r²SCAN+U run on Fe2O2(TeO3) (P21/c), at 600 K finished: phononic part of the thermal conductivity for heat flow along the crystallographic a axis = 2.5 W/mK, lattice thermal conductivity κ_l in the b direction = 2.5 W/mK, κ_L along c = 2.4 W/mK
r²SCAN+rVV10 run on Y2C electride, at T = 600 K finished: phononic part of the thermal conductivity for heat flow along the crystallographic a axis = 9.6 W/mK, lattice thermal conductivity κ_l in the b direction = 9.6 W/mK, κ_L along c = 4.6 W/mK
r²SCAN+rVV10 run on BaCuS3 (P2_1), at T = 300 K (remark: metallic, and in good metals electrons carry most of the heat; the lattice part leaves out scattering by electrons, so may be too high) finished: lattice thermal conductivity = 1.7 W/mK, phonon thermal conductivity of the isotopically pure crystal = 1.8 W/mK, lattice thermal conductivity of a polycrystal with 100 nm grains = 1.2 W/mK, phonon thermal diffusivity D_ph = 1.1 mm²/s, heat capacity at constant volume (C_v) = 1.59 MJ/(m³ K), heat-capacity-weighted anharmonic phonon linewidth as a percentage of frequency = 3.1
r²SCAN run on K2MgMo2O8·2H2O (P-1), at 300 K finished: phononic part of the thermal conductivity for heat flow along the crystallographic a axis = 2.0 W/mK, lattice thermal conductivity κ_l in the b direction = 1.7 W/mK, κ_L along c = 1.6 W/mK
r²SCAN+rVV10 run on wurtzite InSb, at T = 600 K finished: lattice thermal conductivity = 4.5 W/mK, phonon thermal conductivity of the isotopically pure crystal = 4.5 W/mK, lattice thermal conductivity of a polycrystal with 100 nm grains = 2.6 W/mK, phonon thermal diffusivity D_ph = 3.8 mm²/s, heat capacity at constant volume (C_v) = 1.19 MJ/(m³ K), heat-capacity-weighted anharmonic phonon linewidth as a percentage of frequency = 2.9
r²SCAN run on Ba2Nb2O7 (Cmc21), at 300 K finished: lattice thermal conductivity = 2.5 W/mK, phonon thermal conductivity of the isotopically pure crystal = 2.5 W/mK, lattice thermal conductivity of a polycrystal with 100 nm grains = 2.1 W/mK, phonon thermal diffusivity D_ph = 1.1 mm²/s, heat capacity at constant volume (C_v) = 2.20 MJ/(m³ K), heat-capacity-weighted anharmonic phonon linewidth as a percentage of frequency = 3.5
r²SCAN+rVV10 run on Sc2Te3 (P2_1/m), at T = 300 K finished: phononic part of the thermal conductivity for heat flow along the crystallographic a axis = 2.6 W/mK, lattice thermal conductivity κ_l in the b direction = 4.8 W/mK, κ_L along c = 2.5 W/mK
r²SCAN+U run on MnZr(AsO4)2 (I-4m2), at T = 300 K finished: lattice thermal conductivity = 6.9 W/mK, phonon thermal conductivity of the isotopically pure crystal = 6.9 W/mK, lattice thermal conductivity of a polycrystal with 100 nm grains = 5.0 W/mK, phonon thermal diffusivity D_ph = 2.7 mm²/s, heat capacity at constant volume (C_v) = 2.57 MJ/(m³ K), heat-capacity-weighted anharmonic phonon linewidth as a percentage of frequency = 1.7